First-principles data

amorphous In-Ga-Zn oxide (In:Ga:Zn = 3:2:1), In atom (with a share of the trapped electrons; neighbours O at 2.15, 2.25 and 2.32 Å; nearest metal Ga at 2.67 Å; 3.34 Å from the defect) at interstitial H (charge -1; as a hydroxyl; nearest metals Ga at 2.4 Å, Ga at 2.5 Å, In at 2.6 Å, In at 2.9 Å and Ga at 3.3 Å) by HSE06 on r²SCAN geometries (remark: such values missed their lab check, which had only other elements; a learned potential made the glass; metals trap two of the electrons, and in HSE06 such forms are almost never as stable as charge +1) -> quadrupole coupling constant C_Q of ¹¹⁵In -451 MHz, ηQ 0.45